Simulation summary

Task: estimate the rev-vdW-DF2 result for RuO$_{4}$ adsorbed on Ru/Si-terminated CsCl-type RuSi(110) precovered with 14.4 Si per nm² (slab cell with a surface area of 0.97 nm²) (remark: the surface itself rearranges; the layer rearranges into a higher form than its reference, and a lower one may exist; it may split as it lands).
Answer: shortest bond from adsorbate Ru to surface Si 2.22 Å, shortest bond from adsorbate O to surface Si 1.62 Å and longest Ru-O bond length within the adsorbate 2.39 Å